Computed values

Formula	Symmetry	System	Theory	V/N [A^3/atom]
MnFeCoNi intermetallic	Pmm2, no. 25	-1.6% biaxial strain in the (001) plane	MEAM (force field)	11.3